Calculated properties

monoclinic ZrO2, titanium–lanthanum complex (Ti_Zr–La_Zr), charge -2, spin 1/2, about C1 symmetry, nucleus: Zr with 7 O at 2.05 to 2.32 Å, 3.55 Å from the atom with the most spin by HSE (remark: not checked against measurements) → quadrupole coupling eQVzz/h of ⁹¹Zr -31.0 MHz, field-gradient asymmetry η 0.51
clean AlAs(110), neutral Sn atom on Al's site, 1.36 nm² cell by r²SCAN+rVV10 (remark: this method missed its lab check) → segregation energy from the sixth atomic layer to the top atomic layer (negative if favourable) -1.17 eV, segregation energy from the sixth atomic layer to the second atomic layer (negative if favourable) -0.41 eV, segregation energy from the sixth atomic layer to the third atomic layer (negative if favourable) -0.32 eV, segregation energy from the sixth atomic layer to the fourth atomic layer (negative if favourable) -0.22 eV
GaN in the flat-layer P6_3/mmc-type hexagonal structure (planarity imposed), with Mg on 16.7% and Sn on 16.7% of cation sites, fully relaxed, single Ga32Mg8Sn8N48 SQS by HSE06 on r²SCAN+rVV10 geometries (remark: not checked against measurements) → highest filled level relative to the wurtzite phase's (aligned at the anions) 0.34 eV, lowest empty level relative to the wurtzite phase's (aligned at the anions) 0.13 eV
diamond (C), substitutional osmium impurity (Os_C), charge +1, spin 1/2, about D2d symmetry, nucleus: C with 4 C at 1.53 to 1.55 Å, 3.93 Å from the atom with the most spin, mean of 4 alike by DD-PBE0 on HSE06 geometries → isotropic ¹³C hyperfine coupling a 4.48 MHz, axial ¹³C hyperfine coupling b (A∥ = a + 2b) 1.12 MHz, net spin on the atom (in its Voronoi cell) 0.007 electrons
normal near-interface Zr-O bond in the o-Hf0.5Zr0.5O2(100) on a-SiO2 system, 0.6 Å into the orthorhombic Hf0.5Zr0.5O2 from interface 1, total charge 0, reaction: Zr-O + H2O → Zr-OH + H-O by RPBE + transition-state theory with a kT/h prefactor (remark: one path at one site in one model; a route with other bond changes is lower; not checked against measurements) → log10 of the zero-point-corrected reverse rate per second (at 125 °C) 7.1, log10 of the zero-point-corrected reverse rate per second (at 400 °C) 9.7
Si–N bond cleavage by aqueous H2F3⁻ in the silicon nitride cluster model Si(NH2)2(OH)-N(SiH3)2, explicit solvation by 3 further H2O, 1 mol dm⁻³ etchant, by an associative mechanism by PBE0-D3(BJ)/SMD//B3LYP-D4 (remark: this method missed its lab check; the vibrations don't confirm a saddle) → Gibbs energy of the third transition state relative to the separated reactants (Si-F forms, 25 °C) -17.2 kJ/mol
B-Nb2O5 (C2/c), Re on Nb's site by r²SCAN (remark: this charge state isn't settled) → distance from the Re atom to its nearest neighbour, O (charge -3) 1.96 Å, displacement of the Re atom from the lattice site (charge -3) 0.36 Å
perovskite SrTiO3 with 2 Ca for Sr and 2 Hf for Ti in 8 formula units, one quasi-random cell, stress-free, space group P1 by r²SCAN+rVV10 (remark: not checked against measurements) → effective coordination number of Sr 9.8, largest displacement of Sr from its ideal site 0.19 Å, mean bond length of Ti 1.946 Å, shortest bond of Ti 1.830 Å, effective coordination number of Ti 5.6, largest displacement of Ti from its ideal site 0.16 Å
reactant complex of the gas-phase abstraction Rh(EtCp)(chd) + OH → Rh(cyclo[C(CHCH3)CHCHCHCH])(chd) + H2O, doublet; chd: 1,3-cyclohexadiene by PBE0-D3(BJ)//ωB97X-D3(BJ) (remark: not checked against measurements) → enthalpy at 298 K relative to the separated reactants -139.2 kJ/mol
reaction Ir(C2H4)2(Cp)* → Ir(C2H4)2* + (Cp)* on Ir(111) precovered with 7.4 O per nm², slab cell with a surface area of 1.61 nm² by harmonic transition-state theory on RPBE//rev-vdW-DF2 (remark: the barrier may be far too high, as the path may not begin at the reactant's lowest pose; any barrier to entering the layer is left out; DFT didn't follow the whole path; may be too fast, as any rise to the separated fragments isn't counted) → log10 of the reaction probability per collision from the gas (300 °C, if the layer doesn't block it) -22.4
the aqueous oxidation of the Ge-Sn bond of GeF3-SnH3 (a cluster model of GeSn) by HO2⁻, 3 further explicit waters, etchant at 1 mol/L, a second alternative to the lowest path found, multistep oxidation by LC-ωPBE-D3(BJ)/SMD//B3LYP-D4 (remark: this method missed its lab check; rough, as a constrained structure stands in for a saddle) → Gibbs energy barrier at 25 °C (largest rise from the reactants or any minimum reached first) 106.1 kJ/mol
a-In-Zn-O (cation ratio In:Zn = 1:5), O atom (neighbours Zn at 1.91 Å (which has 3 O), Zn at 2.07 Å (4 O), Zn at 2.14 Å (4 O), In at 2.14 Å (5 O); 2.35 Å from the defect) at an O vacancy (charge +2; the missing O was bonded to 1 In and 3 Zn; nearest metals Zn at 1.7 Å, Zn at 1.9 Å, Zn at 2.5 Å, In at 2.7 Å and Zn at 3.3 Å) by HSE06 on r²SCAN geometries (remark: such values missed their lab check; a learned potential made the glass; includes a lasting rearrangement of the glass) → quadrupole coupling C_Q of ¹⁷O -3.35 MHz, field-gradient asymmetry η 0.62
wurtzite AlN co-doped with 25% Mg and 25% Hf on the cation sublattice, with the dopants filling adjacent basal planes one after another, Al24Mg12Hf12N48 supercell, cell relaxed to zero stress, no domain walls by r²SCAN (remark: not checked against measurements) → piezoelectric constant e33 1.43 C/m², piezoelectric constant e31 -0.47 C/m², piezoelectric constant e15 -0.39 C/m², piezoelectric constant e31,f of a clamped film -1.15 C/m²
HfZrO4 (Pc), Ta on Hf's site next to a vacancy of O, polar orthorhombic phase, Hf and Zr in alternate (001) planes, charge 0, spin 1/2, on the O site with 2 Hf and 2 Zr at a mean 2.19 Å, about C1 symmetry, nucleus: Zr with 6 O at 2.07 to 2.21 Å, 3.32 Å from the atom with the most spin by PBEsol on HSE06 geometries (remark: hardly checked against measurements for such a metal; the isotropic part lacks core polarization) → axial ⁹¹Zr hyperfine coupling b (A∥ = a + 2b) -2.36 MHz
exchange reaction SiH(CH3)3(g) + SiCl(CH3)3(g) → SiHCl(CH3)2(g) + Si(CH3)4(g) by PBE0-D3(BJ)//ωB97X-D3(BJ) (remark: not checked against measurements) → transition-state enthalpy at 298 K (relative to the separated reactants, singlet path, step 1 of 2) 214.3 kJ/mol
a-In-Ga-O (cation ratio In:Ga = 1:5), In atom (bonded to 5 O; 3.59 Å from the defect) at an O vacancy (charge +2; the missing O was bonded to 2 In and 2 Ga; nearest metals Ga at 1.7 Å, Ga at 2.2 Å, In at 2.5 Å, In at 2.9 Å and Ga at 3.1 Å) by r²SCAN (remark: such values missed their lab check, which had only other elements; a learned potential made the glass; includes a lasting rearrangement of the glass) → quadrupole coupling C_Q of ¹¹⁵In 214 MHz, field-gradient asymmetry η 0.37